Computed values

Compound	Space group	Method	Static ε_r
rubidium iodate (RbIO3)	R3m	r2SCAN meta-GGA	7.5